Compound, Case, Functional, Remark, Result
W-site Pt in amorphous W4N, site average, RPBE on r²SCAN geometries, not checked against measurements; a learned potential made the glass; some hops don't start from their lowest state; sites were chosen for an easy hop of the host's atom, solute–vacancy binding energy for an adjacent W vacancy (positive = attraction) 0.21 eV; barrier to jump into a neighbouring W vacancy 0.68 eV; activation energy of the vacancy hop relative to that of W itself (difference in barriers minus vacancy binding) -0.34 eV
W-site Ga in amorphous W64B20N16, site average, PBEsol on r²SCAN geometries, not checked against measurements; a learned potential made the glass; only 2 sites gave a value; sites were chosen for an easy hop of the host's atom, solute–vacancy binding energy for an adjacent W vacancy (positive = attraction) 0.30 eV; barrier to jump into a neighbouring W vacancy 0.18 eV; activation energy of the vacancy hop relative to that of W itself (difference in barriers minus vacancy binding) -0.85 eV
W-site Ta in amorphous Ta40W35Si25, site average, DFT (r2SCAN), not checked against measurements; a learned potential made the glass; only 2 sites gave a value; sites were chosen for an easy hop of the host's atom, solute–vacancy binding energy for an adjacent W vacancy (positive = attraction) -0.03 eV; barrier to jump into a neighbouring W vacancy 1.28 eV; activation energy of the vacancy hop relative to that of W itself (difference in barriers minus vacancy binding) -0.25 eV
W-site Zn in amorphous W64B20N16, site average, PBEsol on r²SCAN geometries, not checked against measurements; a learned potential made the glass; only 1 site gave a value; sites were chosen for an easy hop of the host's atom, solute–vacancy binding energy for an adjacent W vacancy (positive = attraction) 0.40 eV; barrier to jump into a neighbouring W vacancy 0.14 eV; activation energy of the vacancy hop relative to that of W itself (difference in barriers minus vacancy binding) -0.96 eV
W-site Pt in amorphous W2N, site average, RPBE on r²SCAN geometries, not checked against measurements; a learned potential made the glass; some hops differ from the host atom's; sites were chosen for an easy hop of the host's atom, solute–vacancy binding energy for an adjacent W vacancy (positive = attraction) 0.08 eV